Computed values

Cu3VSSe3 [R3m] by PET-OMAD-S+D3(BJ) (machine-learned potential) => formation enthalpy -0.42 eV/atom
PbO2 [Pnma], Cd substituting for Pb, 12.5% Cd by DFT-LDA => DOS within ~0.4 eV of EF 0.784 states/eV per atom
LaMnRuP2 [I-4m2], (100)-oriented surface, 4.0 Å film by PBEsol+SOC => E_surf 1.88 J/m²
HfZr3Pd4Cu4In4 [P-43m] by PET-MAD-S 1.6 (machine-learned potential) => volume per atom 17.0 A^3/atom
ZnInAsSe [R3m] by HSE => unit-cell edge length a 4.202 Å, length of lattice vector c 20.43 Å, mass per unit volume 5.328 g/cc, average nearest-neighbour interatomic distance 2.509 Å, average distance d_avg from Zn to the 4 nearest atoms 2.530 Å
YIr6Ge3Si [P-6m2], neutral Ir vacancy (12-fold site), 33-atom cell, from the pure elements by PET-OMAD-S (machine-learned potential) => defect formation enthalpy ΔHf 0.98 eV
CeAl [Cmcm], (110)-oriented surface, 8.6 Å film by PBEsol+SOC => DOS within ~0.2 eV of EF 3.123 states/eV per atom, largest local magnetic moment (spin contribution) 0.897 Bohr magnetons, maximum magnitude of the site-projected orbital moment 0.493 Bohr magnetons
Sn6Se2S3 [C2] by HSE => DOS within ~0.4 eV of EF 0.227 states/eV per atom
GeSiC [I-4m2], (100)-oriented surface, 5.0 Å film by HSE => theoretical band-gap energy 0.00 eV
TiMo [Pm-3m] by revTPSS (remark: doubtful: it includes the strain energy of another functional's geometry) => mixing enthalpy (reference states: Mo and Ti, both in space group Im-3m) -91.05 meV per atom
WMoGe2Si2 [Amm2], (010) surface, 4.6 Å film by HSE => theoretical band-gap energy 0.00 eV
Ti2NbAl3 [Cmmm] by DFT-LDA => DOS within ~0.4 eV of EF 0.721 states/eV per atom
AgCuZn2 [I-4m2], neutral Cu-on-Zn antisite (site 1 of 2), 36-atom cell, from the pure elements by r2SCAN+SOC => defect formation enthalpy ΔHf 0.21 eV
Rb2AgFeF6 [Fm-3m], Hg substituting for Ag, 1 in 4 by HSE (remark: not the ground state; doubtful) => theoretical largest energy gap near the Fermi level 1.288 eV, total magnetization of the cell 19 Bohr magnetons
Ca2YCu4Ge4 [C2/m], La on the Ca site (LaCa), 1 in 6 by SOGGA11 (remark: doubtful: it includes the strain energy of another functional's geometry) => ΔE_sub -0.91 eV
Ni5Pt4 [I4/mmm] by PET-OMat-S (machine-learned potential) => K0 213 GPa
LaMnSbO6 [P312] by vdW-DF-cx => effective mass of electrons 1.13 m₀
Pt2B, (10-11) film, about 10 Å thick, with Pd for the outermost Pt by r²SCAN => DOS within ~0.2 eV of EF 0.320 states/eV per atom
CaAl2O4 [P21/m], Pt substituting for Al (site 2 of 2), 12.5% Pt by HSE => theoretical E_gap (HOMO-LUMO) 2.581 eV, total magnetization of the cell 1 Bohr magnetons, largest local magnetic moment (spin contribution) 0.619 Bohr magnetons
HfRuCoAl [F-43m] by MS-PBEl => theoretical direct gap Eg,dir 0.180 eV
MnFe3Ni4 [P2/m] by r²SCAN => DOS within ~0.4 eV of EF 0.598 states/eV per atom, DOS spin polarization near EF -48.13 %, largest local magnetic moment (spin contribution) 3.435 Bohr magnetons
CsMgInAs2 [C2/m] by PET-MAD-S 1.6 (machine-learned potential) => formation enthalpy -0.68 eV/atom
InCdGaF6 [P312], neutral F self-interstitial (F(i)), 27-atom cell by HSE (remark: doubtful) => theoretical largest energy gap near the Fermi level 2.313 eV
Rb2CdZn2S4 [C2/m] by DD-r2SCANH => theoretical largest energy gap near the Fermi level 3.803 eV, theoretical E_gap (HOMO-LUMO) 3.803 eV